DFT (r2SCAN) predicts that a neutral tantalum vacancy defect (VTa) in orthorhombic InTaO$_4$ (Cmmm) (24-atom simulation cell, with respect to the elemental phases) (remark: doubtful: it includes the strain energy of another functional's geometry) has a defect formation enthalpy ΔH$_f$ of 18.30 eV.
r2SCAN+SOC gives a neutral gold vacancy defect (VAu) (next to 3 As) in hexagonal Ba$_2$Au$_2$SnAs (P-6m2) (24-atom simulation cell, with respect to the elemental phases) (remark: doubtful: it includes the strain energy of another functional's geometry) a defect formation enthalpy ΔH$_f$ of 0.91 eV.
DFT (LDA) predicts that a neutral antimony vacancy defect (VSb) (site 2 of 2) in monoclinic ScBiSb$_2$Te$_6$ (Cm) (30-atom simulation cell, with respect to the elemental phases) has a defect formation enthalpy ΔH$_f$ of 1.79 eV.
PET-OMat-S (machine-learned potential) predicts that a neutral selenium vacancy defect (VSe) (site 2 of 6) in monoclinic WMo$_3$S$_2$Se$_6$ (Pm) (24-atom simulation cell, with respect to the elemental phases) (remark: doubtful: it includes the strain energy of another functional's geometry) has a defect formation enthalpy ΔH$_f$ of 2.74 eV.